First-principles data

SiH₂Cl₂ adsorbed at the bare (001) face of monoclinic ZrO₂, coverage 0.93 per nm², reacted: split into SiH2 (on O and Zr) and 2 × Cl (on Zr), 2 Si-Cl bonds opened
functional: ωB97M-V//r²SCAN+rVV10
remark: not checked against measurements; the surface is metastable, as it has a lower form; other products may be lower
energy change on reactive adsorption of the gas-phase molecule (negative if exothermic): -4.00 eV

Si₀.₅Ge₀.₅(100) with every dimer's Si capped by OH and its Ge by H, the OH groups on alternate sides of the row, band of the O-H stretch of OH bonded to Si (one mode per cell) at the reacting site after the step O-H* + Hf(NMe2)4 → O-Hf(NMe2)3* + HNMe2, cell area 1.2 nm²
functional: r²SCAN+rVV10
remark: one random arrangement of the alloy; the product may have lower forms
ω_harm: 3788 1/cm
anharmonic wavenumber ν̃_anh (Morse approximation): 3597 1/cm
harmonic wavenumber with deuterium substituted for hydrogen: 2758 1/cm

beta-Si3N4 (P63/m), P on Si's site next to P on Si's site, net spin 1 μB at charge +1 and 0 μB at charge 0, in a metastable form at charge 0
functional: r²SCAN + one-dimensional multiphonon theory with HSE06 coupling
remark: one charge is never the lowest (negative U); from an extrapolated curve; depends on where the coupling is taken; such values missed their lab check badly, and real capture can be far faster
direct nonradiative multiphonon hole capture cross section at T = 300 K, initial charge state 0: 2.3e-17 cm²

hafnium oxide (Pca2₁), zirconium-vacancy pair (Zr_{Hf}–Vac_{O}), charge +1, spin 1/2, on the O site with 3 Hf at a mean 2.10 Å, about C1 symmetry, nucleus: O with 4 Hf at 2.09 to 2.34 Å, 4.46 Å from the atom with the most spin
functional: HSE06
remark: the electron may be partly the host's own; the sign means little, as η is near 1
C_Q(¹⁷O): 0.96 MHz
quadrupolar asymmetry parameter η_Q: 0.98

niobium trialuminide (I4/mmm), tungsten substituting for aluminum, lowest-energy inequivalent site
functional: PBEsol on r²SCAN geometries
remark: not checked against measurements
solution energy of W relative to bulk W and bulk Al: 2.31 eV

initially unpassivated gold (111) surface with oxygen adsorbed to an areal density of 6.9 atoms/nm², removal of one surface atom as AuO(g), 0.87 nm² surface cell
functional: r²SCAN+rVV10
remark: not checked against measurements; a rebuilt layer, which a real surface needn't reach; an upper bound
energy of removal at the most favourable site found, using surface ligands where any are needed: 4.73 eV

reaction Cu(dmap)2* → Cu(CH3N(CH2)CH2CH(CH3)O)(dmap)* + H* on Al/Cu-terminated θ-CuAl2(101), dmap: 1-dimethylamino-2-propoxide
functional: harmonic transition-state theory on optB88-vdW//rev-vdW-DF2
remark: the same calculation in rev-vdW-DF2 missed its lab check on barriers; a bond is so stretched that an adsorbate may be little more than its pieces; it probably has a faster way to split
log10 of the forward rate coefficient in s⁻¹ at 200 °C: -8.4
log10 of the forward rate coefficient in s⁻¹ at 300 °C: -4.9
log10 of the forward rate coefficient in s⁻¹ at 400 °C: -2.3

pristine Rh(111), ordered monolayer of the alcohol C10H5F17O (R-OH → RO* + ½ H2, R = 1H,1H,2H,2H-perfluorodecyl)
functional: r²SCAN+rVV10 on rev-vdW-DF2 geometries
remark: not checked against measurements; a small difference, which magnifies errors
ΔE_rxn per additional molecule for a coverage change from 2.30 to 2.68 nm⁻² (exothermic if negative): -1.8 eV
ΔE_rxn per additional molecule for a coverage change from 2.68 to 3.22 nm⁻² (exothermic if negative): -1.3 eV